Calculated properties

Formula  Space group  Functional  Remark  Enthalpy of mixing ΔH_mix from the P-421m end members WO3 and MoO3 [meV/atom]
ordered Mo0.5W0.5O3  Cmm2, no. 35  AM05  doubtful: the cell and its end members may not have kept one structure  4.242